SmVO4 in I41/a, (001) surface; RPBE; RPBE adsorption energy of H: 0.52 eV